Simulation summary

| formula | system | theory | remark | Ru 3d5/2 chemical shift referenced to the substrate's own Ru 3d5/2 line [eV] |
|---|---|---|---|---|
| bare RuAl(110) | surface Ru atom (bonded to H, 6 Al and 4 Ru, and to C of the adsorbate; 0.1 Å above the adsorbate-free surface's top heavy atom; one of 2 alike) beside reacted Ru(EtCp)2 (split into C14H17Ru (on Al and Ru) and H (on Ru)), coverage 1.00 per nm² | RPBE ΔSCF on r2SCAN+rVV10 geometries | its lab check passed, but had no case like this; other products may be lower | 0.17 |